When the (010) surface of CuInS2 in Pna21 (7.7 Å film) is calculated with r2SCAN+D3(BJ), the E_vac − E_CBM is 4.24 eV. In experiments on CuInS2 (chalcopyrite, I-42d), the electron affinity is 4.04 eV.

We ran LDA on the (101) surface of Cs2TeCl4I2 in I4/mmm (12.5 Å film) and found that its E_vac − E_CBM is 3.94 eV.

We ran r2SCAN on the (001) surface of Pb2STe in C2/m (14.3 Å film) and found that its E_vac − E_CBM is 3.45 eV.

We ran LDA on an Ag₂HgSiSe₃Te(0 1 0) slab in Cm (thickness t = 16.7 Å) and found that its E_vac − E_CBM is 5.18 eV.

We ran r2SCAN on the (11-20) surface of In2Ga2STe3 in R3m (4.1 Å film) and found that its E_vac − E_CBM is 4.55 eV.

When a sheet of Hf2SSe3 is calculated with r2SCAN-L, the E_vac − E_CBM is 4.88 eV.

We ran optB88-vdW on an isolated sheet of WMoSSe₃ (remark: doubtful) and found that its E_vac − E_CBM is 4.15 eV.

We ran PBEsol on an ordered InP₀.₅Sb₀.₅(1 0 0) slab in Ima2 (thickness t = 10.9 Å) and found that its E_vac − E_CBM is 4.18 eV.

When a sheet of Mg2Ga2S5 in P-3m1 (2 layers) is calculated with HSE06+D3, the E_vac − E_CBM is 3.61 eV.

We ran HSEsol on a BaHAt(1 0 0) slab in P4/nmm (thickness t = 7.1 Å) and found that its E_vac − E_CBM is 1.53 eV.

When an isolated sheet of YHSe₂ in P2₁/m (layer count 2) is calculated with rVV10, the E_vac − E_CBM is 4.37 eV.

When the (100) surface of MgAg2TiS4 in I-4 (8.5 Å film) is calculated with HSE06, the E_vac − E_CBM is 4.29 eV.

When the (010) surface of RhAsS in Pca21 (11.5 Å film) is calculated with LDA, the E_vac − E_CBM is 4.90 eV.

We ran PBEsol on a BeCd₂SeTe₂(0 1 0) slab in Imm2 (thickness t = 6.4 Å) and found that its E_vac − E_CBM is 4.12 eV.

When a LiCaBi(1 0 0) slab in Pnma (thickness t = 7.7 Å) is calculated with r2SCAN+D3(BJ)-ATM, the E_vac − E_CBM is 2.86 eV.

When a KMnF₄(0 1 0) slab in P2₁/c (thickness t = 11.5 Å) is calculated with HSE06, the E_vac − E_CBM is 3.37 eV.

We ran rVV10 on a sheet of Ge2Sb4STe7 in Pm (1 layer) (remark: doubtful) and found that its E_vac − E_CBM is 5.27 eV.

We ran r2SCAN+D3(BJ) on an isolated sheet of ordered GaTe₀.₃₇₅Se₀.₆₂₅ in Cm (layer count 2) (remark: doubtful) and found that its E_vac − E_CBM is 4.15 eV.

We ran HSE06 on the (11-20) surface of Y2PdAs2 in P63mc (4.2 Å film) (remark: doubtful: this k-mesh is coarse for a metal) and found that its E_vac − E_CBM is 3.31 eV.

We ran HSE06 on a Fr₂PdBr₆(1 1 1) slab in Fm3̄m (thickness t = 12.4 Å) and found that its E_vac − E_CBM is 4.77 eV.

We ran HSE06 on a MgAl₂GeO₆(0 0 1) slab in C2/c (thickness t = 10.0 Å) and found that its E_vac − E_CBM is 3.76 eV.

When a BaCa₂P₂(101̄1) slab in P3̄m1 (thickness t = 14.5 Å) is calculated with PBEsol, the E_vac − E_CBM is 1.93 eV.

When the (100) surface of BiMnO3 in Pnma (5.6 Å film) is calculated with PBEsol, the E_vac − E_CBM is 4.60 eV.

When a Ba₆PtS₅(0 1 0) slab in C2/m (thickness t = 20.1 Å) is calculated with HSE12s+SOC, the E_vac − E_CBM is 1.95 eV.